W3TiC2Ge2 in P3m1 by r2SCAN+SOC => volume 13.3 Å³/atom
Li₂ReCl₆ in #162 by r2SCAN+rVV10 (remark: not the ground state) => elastic constant C44 4.00 GPa, largest spin moment on one atom 2.069 μB, Poisson's ratio (Hill average) 0.260
HfPd2In in P4/mmm by AM05 (remark: doubtful) => mean Fermi velocity 5.265 10⁵ m/s
TiFe₂Cd in #123 by r2SCAN+rVV10 (remark: doubtful) => net moment 0.94 μB/atom